1. Cu2InAlTe4 (I-42m, no. 121), Mg(In) center: hybrid DFT (HSE06) transition level above valence band (0/-1) 0.05 eV, transition level below conduction band (0/-1) 1.15 eV
2. SrGeWO6 (11-22) surface (P312, no. 149), a half-occupied layer of O termination above O, a half-occupied layer of O and SrGeW: DFT (r2SCAN) theoretical gap at face 2.26 eV
3. Rb2WO4 (100) surface (C2/m, no. 12), Rb termination above O, from the bulk band edges: DFT (r2SCAN) ionization potential 4.95 eV
4. Gd1.75Y0.25Ti2O7 (Fd-3m, no. 227), substitutionally disordered alloy: hybrid DFT (HSE06) theoretical band gap 4.44 eV
5. BaCoRhGe2 (I-4m2), (103) surface, ending in Co over Ge: DFT (r2SCAN) work function 3.68 eV
6. Te2Se (P63mc), Se vacancy: r2SCAN+rVV10 with HSE06 band edges (remark: further charges may be stable) transition level above valence band (+2/0) 0.60 eV, transition level below conduction band (+2/0) 0.21 eV
7. Ba7Ir6O19 (C2/m), neutral O vacancy, site 4i at 0.2 0 0.11, O-rich: DFT (r2SCAN) unrelaxed formation energy 3.26 eV, change of net moment 0.0 μB
8. Gd2O3 (Ia-3): DFT (r2SCAN) nearest neighbours (Gd–O) 2.29 Å
9. Cu2GaBS4 (I-4, no. 82), H(i) center, growth conditions giving the lowest defect formation energy: r2SCAN with HSE06 band edges formation energy with Fermi level in mid gap 1.73 eV
10. BeCN2 (I-4m2, no. 119), Sc(Be) center: r2SCAN with HSE06 band edges emission width at 300 K (hole capture at charge 0) 0.74 eV
11. NiRhAs (001) surface (P4/nmm, no. 129), Rh termination above As: DFT (r2SCAN) work function 4.34 eV
12. alpha-La2WO6 (010) surface, O termination above 2 O: DFT (r2SCAN) surface energy 0.66 J/m2
13. LaTi0.75Co0.25O3 (Pnma, no. 62), substitutionally disordered alloy: r2SCAN+U mean sizes of spin moments in atomic spheres (Ti) 0.38 μB, mean sizes of spin moments in atomic spheres (Co) 2.41 μB
14. GdTa7O19 (P-6c2, no. 188): DFT (r2SCAN) volume 12.4 Å³/atom
15. ferroelectric orthorhombic HfO2, H(i)–V(O) complex: DFT (r2SCAN) (remark: the atom fills the vacancy) binding energy (positive if they attract) (v_O(0) + H_i(+1) → v_O–H_i(+1)) 2.79 eV
16. Rb2Li14Pb3O14 (Immm, no. 71), Al(Pb) center, 2c site (0.5, 0.5, 0), most favorable growth conditions for this defect: r2SCAN with HSE06 band edges formation energy with Fermi level at valence band top (charge +2) 1.16 eV, formation energy with Fermi level at valence band top (charge 0) 1.68 eV, formation energy with Fermi level at valence band top (charge -1) 3.26 eV